Computed values

At the r²SCAN level, Cs2PdF3Br (Amm2) ((001) biaxial strain, ε = -2.25%) shows an energy relative to the unstrained cell of 3.506 meV/atom and a mean in-plane stress, positive in tension of -0.885 GPa.
At the SevenNet-l3i5 (machine-learned potential) level, In2BPAs2 (Imm2) (remark: without LO-TO splitting) shows a top optical phonon of 596 cm⁻¹.
According to GGA-PBEsol, the Ti-Ni compound TiNi3 (I4/mmm) has a density of states within about 0.2 eV of the Fermi level of 0.792 states/eV per atom and a mean Fermi velocity of 2.173 10⁵ m/s.
According to HSE06, MgHg2Be2Te5 (I-4m2) has a density of 6.110 g/cm³, a mean distance to the nearest neighbour of 2.643 Å, a lattice constant a of 4.311 Å, a lattice constant c of 31.64 Å and a mean distance from the Te site to its first shell of neighbours of 2.649 Å.
At the GGA-PBEsol level, NaRhS2 (R-3m) shows an energy of formation of -0.8 eV per atom.
According to GW (G0W0@r2SCAN), C2N4O4Se3 (C2/c) (using the C2N4O4S3 cell parameters) has a computed smallest direct gap of 2.622 eV.
According to PET-OMAD-S (machine-learned potential), Tl2PdF3Br (Amm2) (under +4.5% shear between [001] and [100]) has an energy relative to the unstrained cell of 0.941 meV/atom and a shear stress of 0.310 GPa.
According to GGA-PBEsol, SrCa5Se6 (strontium calcium selenide) (C2/m) has a volume of 26 Å³ per atom.